{"formula": "reaction of [Pt(OH)4(H2O)2] with NO3⁻ and H⁺ in water to give [Pt(NO3)(OH)3(H2O)2] and H2O", "case": "ligand, in any protonation state: nitrate", "xc": "LC-ωPBE-D3(BJ)/SMD//B3LYP-D4 with no outer waters and a literature proton hydration energy", "remark": "not checked against measurements, and ωB97M-V/SMD's mean absolute error on binding constants is 9.3 log units", "log_10 K (25 °C)": 4.8}
{"formula": "reaction [TaO(C2H4NO2)(OH)3]⁻ + C2H5NO2 ⇌ [TaO(C2H4NO2)2(OH)2]⁻ + H2O in aqueous solution", "case": "ligand, in any protonation state: glycinate", "xc": "LC-ωPBE-D3(BJ)/SMD//B3LYP-D4 with no outer waters", "remark": "not checked against measurements, and ωB97M-V/SMD's mean absolute error on binding constants is 9.3 log units", "log_10 K (25 °C)": -0.4}
{"formula": "the aqueous equilibrium [Zr(OH)4(H2O)2] + C6H6O ⇌ [Zr(C6H5O)(OH)3(H2O)2] + H2O", "case": "ligand, in any protonation state: phenolate", "xc": "PBE0-D3(BJ)/SMD//B3LYP-D4 with 12 explicit outer waters", "remark": "not checked against measurements, and ωB97M-V/SMD's mean absolute error on binding constants is 2.5 log units", "log_10 K (25 °C)": 3.3}
{"formula": "aqueous [Ge(OH)5]⁻ + C2H6O2 ⇌ [Ge(C2H4O2)(OH)3]⁻ + 2 H2O", "case": "ligand, in any protonation state: ethylene glycol", "xc": "DLPNO-CCSD(T)/CBS//B3LYP-D4 plus ωB97M-V/SMD solvation with no outer waters", "remark": "not checked against measurements, and ωB97M-V/SMD's mean absolute error on binding constants is 9.3 log units", "log_10 K (25 °C)": 3.7}
{"formula": "reaction of [WO(OH)3(H2O)2] with H3PO4 in water to give [WO(H2PO4)(OH)2(H2O)2] and H2O", "case": "ligand, in any protonation state: phosphate", "xc": "PBE0-D3(BJ)/SMD//B3LYP-D4 with no outer waters", "remark": "not checked against measurements, and ωB97M-V/SMD's mean absolute error on binding constants is 9.3 log units", "log_10 K (25 °C)": 7.4}
{"formula": "the aqueous equilibrium [Zr(OH)4(H2O)2] + C6H6O3 ⇌ [Zr(C6H5O3)(OH)3(H2O)] + 2 H2O", "case": "ligand, in any protonation state: maltolate", "xc": "DLPNO-CCSD(T)/CBS//B3LYP-D4 plus ωB97M-V/SMD solvation with no outer waters", "remark": "not checked against measurements, and ωB97M-V/SMD's mean absolute error on binding constants is 9.3 log units", "log_10 K (25 °C)": 9.0}